First-principles data

| Formula | Space group | System | Method | Phonon thermal conductivity [W/(m K)] | Isotope-pure lattice thermal conductivity (LTC) [W/(m K)] | κ_L at 100 nm grain size [W/(m K)] | Lattice contribution to the thermal diffusivity [mm²/s] | C_V [MJ/(m³ K)] | Anharmonic linewidth/frequency (heat-capacity-weighted, %) |
|---|---|---|---|---|---|---|---|---|---|
| Zn2Ge3O8 | C2/m | at 600 K | r²SCAN | 5.3 | 5.3 | 3.9 | 1.4 | 3.65 | 4.4 |